RhFe₃ in Fm3̄m, transition: Curie by PBE linear response => Weiss temperature from linear-response exchange parameters 1375 K, spin-wave bandwidth (linear response) 657 meV
Ga₈Pt₃Y₃ in C2/m by DFT-r2SCAN => density ρ 9.27 g/cc, atomization energy per atom 4.59 eV/atom, density of states at the Fermi energy 0.302 per eV per atom
Sc2OsRh in Fm-3m, (111) surface by DFT-r2SCAN => electron work function 3.74 eV
VCuCs₂Se₄ in Fddd by DFT-r2SCAN => net spin moment 0.00 μB per atom
rubidium auride in Pm3̄m by DD-r²SCANH with spin-orbit coupling => lowest direct band-to-band transition energy minus band gap in DD-r2SCANH 0.99 eV
LuO₂H in P6₃/mmc by DFT-PBE => ΔHf -2.52 eV/atom
NiMnCr2O6 in R3 by r²SCAN+U => elastic shear modulus 120 GPa, Young's modulus (Y) 306 GPa
Cu₃Rb₂O₄ in R3̄m by r²SCAN+rVV10 => density ρ 4.84 g/cc, signed distance to the hull of all other phases (positive above) 49 meV/atom, atomization energy per atom 3.82 eV/atom
Bi₄CuPd₅ in Pmm2, NM calculation by DFT-r2SCAN => elastic shear modulus 14 GPa, Young's modulus (Y) 40 GPa
AlU₃O₁₂H₆ in R3̄ by PET-OMat, Reuss's bound at 300 K, on a structure that the potential relaxed and DFT didn't => bulk modulus in the Reuss approximation at 300 K computed with a machine-learned force field 41 GPa
magnesium silicide in Cmcm by DFT-PBE => net spin moment 0.00 μB per atom
Pt₄Tm₃Ge₄ in Immm by DFT-PBE => average volume per atom 18.5 Å3/atom